When the vacancy–phosphorus complex (V(C)–P(Si)) in zincblende silicon carbide (in its lowest form at each charge) is calculated with hybrid DFT (HSE06) (remark: it may have changed its form; not checked against measurements), the E_v-referenced +2/+1 charge-state transition energy at -2% biaxial strain in the (001) plane, most favourable orientation is 0.797 eV.
We ran hybrid DFT (HSE06) on Hf0.5Zr0.5O2 in the tetragonal P42/nmc structure with Eu replacing 18.8% of the cations, charge-balanced by vacancies on 4.69% of the O sites (stress-free, one quasi-random Hf13Zr13Eu6O61 cell) (remark: the same calculation in r2SCAN+rVV10 missed its lab check; the tetragonal cell is distorted, and is tetragonal only on average; nearer to cubic than to tetragonal) and found that its mean static k value at fixed strain is 30.0, its lowest principal clamped static permittivity ε^S is 26.8, its ε_2^S (static, ε_1^S ≤ ε_2^S ≤ ε_3^S, principal values) is 30.1 and its maximum principal static dielectric constant, strain-clamped is 33.0.
We ran DFT (r2SCAN) on an O atom (bonded to 1 Ga and 3 Zn; 3.69 Å from the defect) at an O vacancy holding one H (charge +1; as H on metal; the missing O was bonded to 4 Zn; nearest metals Zn at 1.8 Å, Zn at 1.9 Å, Zn at 1.9 Å, Zn at 2.7 Å and Ga at 3.8 Å) in a-Ga-Zn-O (cation ratio Ga:Zn = 1:5) (remark: such values missed their lab check; a learned potential made the glass) and found that its ¹⁷O C_Q is -2.56 MHz and its η (EFG) is 0.28.
We ran DFT (r2SCAN) on an O atom (bonded to 1 In, 1 Ga and 1 Zn; 3.74 Å from the defect) at interstitial H (charge -1; as a hydroxyl; nearest metals Ga at 2.3 Å, In at 2.7 Å, Ga at 2.9 Å, In at 2.9 Å and Ga at 2.9 Å) in amorphous In-Ga-Zn-O (In:Ga:Zn = 2:2:1) (remark: such values missed their lab check; a learned potential made the glass; metals trap two of the electrons, and in HSE06 such forms are almost never as stable as charge +1) and found that its ¹⁷O C_Q is 5.36 MHz and its η (EFG) is 0.22.
We ran r²SCAN ΔSCF on r²SCAN+rVV10 geometries on a C atom (in C4H8O; bonded to 2 H and 2 C; C-C 1.51 to 1.52 Å) of reacted butanal (inserted into a surface Si-O bond) on non-crystalline SiO2 carrying 4.1 OH per nm² of surface (coverage 0.69 per nm²) (remark: its lab check passed, but had no case like this; one small patch, and a learned potential made the glass; the surface is metastable, as it has a lower form; other products may be lower) and found that its C 1s BE (vs. E_vac of the adsorbate-free surface, one-point calibration to experiment) is 290.48 eV.
We ran LAK on r²SCAN geometries on an O atom (bonded to 2 In, 1 Ga and 1 Zn; 2.01 Å from the defect) at interstitial H (charge +1; as a hydroxyl; nearest metals Zn at 2.2 Å, In at 2.5 Å, In at 2.6 Å, Ga at 2.6 Å and In at 2.7 Å) in InGaZnO4 in the amorphous phase (remark: such values missed their lab check; a learned potential made the glass) and found that its ¹⁷O C_Q is 4.13 MHz.
When the aqueous cleavage of the Si-Sn bond of SiH2(OH)-SnH3 (a cluster model of SiGeSn) by HF (3 further explicit waters, etchant at 1 mol/L, associative path) is calculated with ωB97M-V/SMD//B3LYP-D4 (remark: this method missed its lab check; in ωB97M-V/SMD it lies below a neighboring minimum, so is no barrier from that side), the ΔG(separated reactants → TS1) for Si-F formation with 2 H transfers at 25 °C is 52.8 kJ/mol and the Gibbs free energy of TS2 (2 H transfers) relative to the separated reactants at 25 °C is 51.0 kJ/mol.
When the reaction Si-F + HCl → Si-Cl + HF of one molecule with one Si-F bond in fluorine-doped silicate glass (SiOF) with 7 at% F (Si36F8O68 supercell) (at one 1.58 Å bond picked for a low transition state, with the attacked Si bonded to F at 1.58, O at 1.61, O at 1.61 and O at 1.61 Å, and the leaving F to 1 Si) is calculated with PBE0-D3(BJ) on r²SCAN+rVV10 geometries (remark: the same calculation in r2SCAN+rVV10 missed its lab check on reaction energies; the glass is a bond-switching model), the energy change on reaction (starting from the free gas and the empty glass, by-product lost to the gas phase, negative if energetically favoured) is 0.36 eV.
We ran rev-vdW-DF2 on the band of the O-H stretch of OH bonded to Hf (one mode per cell) at the reacting site before the step O-H* + SiMe3(NMe2) → O-SiMe3* + HNMe2 on hydroxylated monoclinic HfO2(-111), with 2.3 terminal OH and 2.3 bridging OH per nm² (1.3 nm² cell) and found that its mean internuclear distance r of the bonds taking part in the stretch is 0.972 Å.
When the gas-phase dissociation Si(CH2tBu)F3 → SiF3 + CH2tBu is calculated with ωB97M-V//ωB97X-D3(BJ) (remark: not checked against measurements), the bond dissociation energy at 0 K is 4.32 eV.
We ran r²SCAN+rVV10 on a freestanding (010)-oriented ZrO2 thin film 6 cation layers thick, cut from the ferroelectric orthorhombic Pca2_1 phase (polar axis c, with 1 × (3 O replaced by 2 N) on each face per 27 Å² cell) (remark: not checked against measurements) and found that its surface stress σ_s parallel to the 5.08 Å side of the cell (+ tensile, − compressive) is -5.32 N/m, its surface stress perpendicular to the 5.08 Å cell edge (tensile positive) is -3.76 N/m and its magnitude of the surface stress f_xy (x along the 5.08 Å cell edge) is 2.99 N/m.
We ran DFT-LDA on HfO2 (Pbcn, SG 60) with cerium at 6.25% of cation sites (clamped to the polar phase's (111) plane at +3% biaxial strain, in its own lowest orientation, one quasi-random Hf30Ce2O64 cell) (remark: not checked against measurements) and found that its shortest pseudocubic lattice parameter is 5.005 Å, its intermediate pseudocubic lattice parameter is 5.180 Å and its maximum pseudocubic lattice parameter is 5.497 Å.